Computed values

HSE06 on r2SCAN geometries predicts that an O atom (bonded to 2 Ga and 1 Zn; 2.76 Å from the defect) at interstitial H (charge -1; as a hydroxyl; nearest metals Zn at 2.4 Å, Ga at 2.6 Å, Zn at 2.6 Å, Ga at 2.6 Å and Zn at 3.0 Å) in amorphous Ga-Zn-O with Ga:Zn = 1:2 (remark: such values missed their lab check; a learned potential made the glass; metals trap two of the electrons, and in HSE06 such forms are almost never as stable as charge +1) has a ¹⁷O quadrupolar coupling constant C_Q of 6.00 MHz.
LAK on r2SCAN geometries gives an O atom (bonded to 1 Ga and 3 Zn; 2.68 Å from the defect) at interstitial H (charge +1; as a hydroxyl; nearest metals Zn at 2.3 Å, Zn at 2.4 Å, Zn at 2.5 Å, Ga at 2.8 Å and Zn at 2.8 Å) in amorphous In-Ga-Zn oxide (In:Ga:Zn = 1:3:6) (remark: such values missed their lab check; a learned potential made the glass) a ¹⁷O quadrupolar coupling constant C_Q of 1.98 MHz.
HSE06 on r2SCAN geometries gives an O atom (bonded to 3 In and 1 Ga; 3.61 Å from the defect) at interstitial H (charge +1; as a hydroxyl; nearest metals Ga at 2.3 Å, Ga at 2.4 Å, In at 2.5 Å, Ga at 3.0 Å and In at 3.0 Å) in amorphous In-Ga-O with In:Ga = 1:2 (remark: such values missed their lab check; a learned potential made the glass) a ¹⁷O quadrupolar coupling constant C_Q of -1.24 MHz.
HSE06 on r2SCAN geometries gives an O atom (bonded to 1 In, 1 Ga and 2 Zn; 3.34 Å from the defect) at an O vacancy (charge +2; the missing O was bonded to 1 Ga and 3 Zn; nearest metals Zn at 2.2 Å, Ga at 2.2 Å, Zn at 2.2 Å, Zn at 2.6 Å and Ga at 3.2 Å) in amorphous In-Ga-Zn-O (In:Ga:Zn = 2:1:3) (remark: such values missed their lab check; a learned potential made the glass; includes a lasting rearrangement of the glass) a ¹⁷O quadrupolar coupling constant C_Q of -1.92 MHz.
r2SCAN predicts that an O atom (bonded to 4 In; 3.08 Å from the defect) at an O vacancy holding two H (charge +2; as one H on metal and a hydroxyl; the missing O was bonded to 2 In and 1 Zn; nearest metals Zn at 1.9 Å, In at 2.3 Å, In at 2.5 Å, Zn at 2.7 Å and In at 3.4 Å) in amorphous In-Zn-O with In:Zn = 5:1 (remark: such values missed their lab check; a learned potential made the glass) has a ¹⁷O quadrupolar coupling constant C_Q of 2.35 MHz and an EFG tensor asymmetry of 0.78.
HSE06 on r2SCAN geometries predicts that an O atom (bonded to 4 Zn; 2.88 Å from the defect) at interstitial H (charge +1; as a hydroxyl; nearest metals Zn at 2.4 Å, Zn at 2.4 Å, Zn at 2.6 Å, In at 2.6 Å and In at 2.9 Å) in amorphous In-Zn-O with In:Zn = 1:3 (remark: such values missed their lab check; a learned potential made the glass) has a ¹⁷O quadrupolar coupling constant C_Q of 2.76 MHz.
r2SCAN gives an O atom (bonded to 4 In; 3.85 Å from the defect) at an O vacancy (charge +2; the missing O was bonded to 3 In; nearest metals In at 2.3 Å, In at 2.4 Å, In at 3.3 Å, In at 3.4 Å and In at 4.0 Å) in In2O3 in the amorphous phase (remark: such values missed their lab check; a learned potential made the glass; includes a lasting rearrangement of the glass) a ¹⁷O quadrupolar coupling constant C_Q of -2.47 MHz and an EFG tensor asymmetry of 0.42.
r2SCAN gives an O atom (of a hydroxyl; neighbours Ga at 1.89 Å (which has 4 O), Ga at 2.05 Å (5 O); H at 0.985 Å; 0.99 Å from the defect) at interstitial H (charge -1; as a hydroxyl; nearest metals Ga at 2.3 Å, Ga at 2.3 Å, Ga at 2.4 Å, Ga at 2.5 Å and Ga at 2.9 Å) in Ga2O3 in the amorphous phase (remark: such values missed their lab check; a learned potential made the glass; metals trap two of the electrons; includes a lasting rearrangement of the glass; the sign means little, as η is near 1) a ¹⁷O quadrupolar coupling constant C_Q of 5.46 MHz and an EFG tensor asymmetry of 0.83.
LAK on r2SCAN geometries gives an O atom (bonded to 4 In; 3.31 Å from the defect) at an O vacancy (charge 0; the missing O was bonded to 4 In; nearest metals In at 1.5 Å, In at 2.2 Å, In at 2.2 Å, In at 2.5 Å and In at 3.7 Å) in amorphous In-Ga-O with In:Ga = 3:1 (remark: such values missed their lab check; a learned potential made the glass) a ¹⁷O quadrupolar coupling constant C_Q of -3.00 MHz.
LAK on r2SCAN geometries predicts that an O atom (bonded to 4 Zn at 1.89 to 2.06 Å) in amorphous In-Ga-Zn oxide (In:Ga:Zn = 1:1:4) (defect-free, quenched sample 5) (remark: such values missed their lab check; a learned potential made the glass) has a ¹⁷O quadrupolar coupling constant C_Q of 1.15 MHz.
LAK on r2SCAN geometries predicts that an O atom (bonded to 2 In and 1 Ga; 2.51 Å from the defect) at interstitial H (charge -1; as H on metal; nearest metals In at 1.8 Å, Ga at 2.3 Å, In at 2.9 Å, In at 2.9 Å and In at 3.7 Å) in amorphous In-Ga-Zn oxide (In:Ga:Zn = 10:1:1) (remark: such values missed their lab check; a learned potential made the glass; usually not the lowest form at this charge) has a ¹⁷O quadrupolar coupling constant C_Q of 4.67 MHz.
LAK on r2SCAN geometries predicts that an O atom (bonded to 2 In and 1 Ga; 3.34 Å from the defect) at an O vacancy (charge 0; the missing O was bonded to 3 Ga; nearest metals Ga at 1.6 Å, Ga at 2.5 Å, Zn at 2.6 Å, Ga at 2.6 Å and Ga at 3.3 Å) in amorphous In-Ga-Zn-O (In:Ga:Zn = 1:3:2) (remark: such values missed their lab check; a learned potential made the glass) has a ¹⁷O quadrupolar coupling constant C_Q of 5.84 MHz.
HSE06 on r2SCAN geometries gives an O atom (bonded to 3 Ga; 2.83 Å from the defect) at interstitial H (charge +1; as a hydroxyl; nearest metals Ga at 2.4 Å, Zn at 2.6 Å, Ga at 2.6 Å, Zn at 3.1 Å and Ga at 3.1 Å) in amorphous Ga-Zn oxide (Ga:Zn = 5:1) (remark: such values missed their lab check; a learned potential made the glass; includes a lasting rearrangement of the glass) a ¹⁷O quadrupolar coupling constant C_Q of 5.96 MHz.
HSE06 on r2SCAN geometries gives an O atom (bonded to 1 In and 3 Zn; 2.53 Å from the defect) at interstitial H (charge -1; as H on metal; nearest metals Zn at 1.8 Å, In at 2.0 Å, In at 2.1 Å, Zn at 2.9 Å and Zn at 2.9 Å) in amorphous In-Zn-O with In:Zn = 1:2 (remark: such values missed their lab check; a learned potential made the glass; usually not the lowest form at this charge; includes a lasting rearrangement of the glass) a ¹⁷O quadrupolar coupling constant C_Q of -3.18 MHz.
r2SCAN with semicore states gives an O atom (bonded to 2 In and 1 Ga at 1.97 to 2.14 Å) in amorphous In-Ga-O with In:Ga = 2:1 (defect-free, quenched sample 3) (remark: such values missed their lab check; a learned potential made the glass) a ¹⁷O quadrupolar coupling constant C_Q of 4.13 MHz.
LAK on r2SCAN geometries predicts that an O atom (bonded to 2 Ga and 1 Zn; 3.95 Å from the defect) at an O vacancy holding one H (charge -1; as H on metal; the missing O was bonded to 3 Ga and 1 Zn; nearest metals Ga at 1.5 Å, Ga at 1.8 Å, Zn at 2.2 Å, Ga at 2.4 Å and Zn at 3.4 Å) in amorphous In-Ga-Zn-O (In:Ga:Zn = 1:4:1) (remark: such values missed their lab check; a learned potential made the glass; it may ionize in a larger cell; metals trap two of the electrons, and in HSE06 such forms are almost never as stable as charge +1) has a ¹⁷O quadrupolar coupling constant C_Q of 5.82 MHz.